1. C10H12CdO8 in C2/c: r2SCAN+rVV10 NN H–O separation 0.98 Å, NN H–C separation 1.08 Å, NN C–O separation 1.26 Å, NN Cd–O separation 2.20 Å
2. HfZrAl2 in P4/mmm: r2SCAN meta-GGA bare plasma frequency ωpl 5.39 eV, root mean square (RMS) electron velocity on the Fermi surface 5.65 ×10⁵ m/s, interconnect figure of merit ρλ 10.1 ×10⁻¹⁶ Ω m², lowest Drude plasma frequency 4.61 eV, largest principal value of ωp 5.74 eV, product of resistivity and electron mean free path along the most favourable axis 8.84 ×10⁻¹⁶ Ω m²
3. Mg5GaSn4 in P4/mmm: r2SCAN meta-GGA mean atoms-in-molecules (AIM) charge on Mg 1.48 e, mean atoms-in-molecules (AIM) charge on Ga -1.72 e, mean atoms-in-molecules (AIM) charge on Sn -1.42 e
4. La5Pd2O12 in C2/m: r2SCAN meta-GGA C46 3.0 GPa
5. Y2Pd2In3 in C2/m: r2SCAN meta-GGA optical reflectivity R at 450 nm 47 %, optical reflectivity R at 550 nm 53 %, optical reflectivity R at 633 nm 53 %, optical reflectivity R at 650 nm 54 %
6. Y3PdPt8 in R3m: r2SCAN meta-GGA Y 4d partial density of states at the Fermi level per eV per Y atom 0.64, Pd 4d partial density of states at the Fermi level per eV per Pd atom 0.33, Pt 5d partial density of states at the Fermi level per eV per Pt atom 0.58
7. La5Mg4Ag4 in I4/m: r2SCAN meta-GGA mean atoms-in-molecules (AIM) charge on La 1.04 e, mean atoms-in-molecules (AIM) charge on Mg 0.98 e, mean atoms-in-molecules (AIM) charge on Ag -2.28 e
8. Mg3CoO4 in Cmmm: r2SCAN+U C11 346 GPa, C12 106 GPa, C13 68.8 GPa, C22 304 GPa, C23 109 GPa, C33 340 GPa